r2SCAN+U predicts that BiPuO4 [I4_1/amd] has an absorption cross section per particle volume (C_abs/V) for a small sphere immersed in water, 400 to 700 nm of 10 μm²/μm³ and an absorption cross section per particle volume (C_abs/V) for a small sphere immersed in water, 700 to 1350 nm of 12 μm²/μm³.

r2SCAN+rVV10 predicts that Sr2Pd3AuBi4 [P-4m2] has an absorption cross section per particle volume (C_abs/V) for a small sphere immersed in water, 400 to 700 nm of 24 μm²/μm³ and an absorption cross section per particle volume (C_abs/V) for a small sphere immersed in water, 700 to 1350 nm of 6.5 μm²/μm³.

r2SCAN gives Y3AgIn2 [P4/mmm] an absorption cross section per particle volume (C_abs/V) for a small sphere immersed in water, 400 to 700 nm of 17 μm²/μm³ and an absorption cross section per particle volume (C_abs/V) for a small sphere immersed in water, 700 to 1350 nm of 4.8 μm²/μm³.

r2SCAN gives ZrPd15Sn4 [P4/mmm] an absorption cross section per particle volume (C_abs/V) for a small sphere immersed in water, 400 to 700 nm of 13 μm²/μm³ and an absorption cross section per particle volume (C_abs/V) for a small sphere immersed in water, 700 to 1350 nm of 2.8 μm²/μm³.

r2SCAN predicts that Sc4GaS2 [Cmcm] has an absorption cross section per particle volume (C_abs/V) for a small sphere immersed in water, 400 to 700 nm of 21 μm²/μm³ and an absorption cross section per particle volume (C_abs/V) for a small sphere immersed in water, 700 to 1350 nm of 7.7 μm²/μm³.

r2SCAN predicts that CaIr2Ge2 [I4/mmm] has an absorption cross section per particle volume (C_abs/V) for a small sphere immersed in water, 400 to 700 nm of 17 μm²/μm³ and an absorption cross section per particle volume (C_abs/V) for a small sphere immersed in water, 700 to 1350 nm of 6.6 μm²/μm³.

r2SCAN gives Mg6PdSb2 [P-62m] an absorption cross section per particle volume (C_abs/V) for a small sphere immersed in water, 400 to 700 nm of 15 μm²/μm³ and an absorption cross section per particle volume (C_abs/V) for a small sphere immersed in water, 700 to 1350 nm of 6.5 μm²/μm³.

r2SCAN gives Y3Mg3IrPd2 [P-62m] an absorption cross section per particle volume (C_abs/V) for a small sphere immersed in water, 400 to 700 nm of 22 μm²/μm³ and an absorption cross section per particle volume (C_abs/V) for a small sphere immersed in water, 700 to 1350 nm of 5.4 μm²/μm³.

r2SCAN gives PrAsSe [P4/nmm] an absorption cross section per particle volume (C_abs/V) for a small sphere immersed in water, 400 to 700 nm of 23 μm²/μm³ and an absorption cross section per particle volume (C_abs/V) for a small sphere immersed in water, 700 to 1350 nm of 4.6 μm²/μm³.

r2SCAN gives La4MgGa2 [R-3m] an absorption cross section per particle volume (C_abs/V) for a small sphere immersed in water, 400 to 700 nm of 14 μm²/μm³ and an absorption cross section per particle volume (C_abs/V) for a small sphere immersed in water, 700 to 1350 nm of 4.9 μm²/μm³.

r2SCAN predicts that Zr4ZnAlC2 [P-6m2] has an absorption cross section per particle volume (C_abs/V) for a small sphere immersed in water, 400 to 700 nm of 16 μm²/μm³ and an absorption cross section per particle volume (C_abs/V) for a small sphere immersed in water, 700 to 1350 nm of 7.1 μm²/μm³.

r2SCAN gives Hf3Ru4Ga [Pmmm] an absorption cross section per particle volume (C_abs/V) for a small sphere immersed in water, 400 to 700 nm of 8.8 μm²/μm³ and an absorption cross section per particle volume (C_abs/V) for a small sphere immersed in water, 700 to 1350 nm of 5.0 μm²/μm³.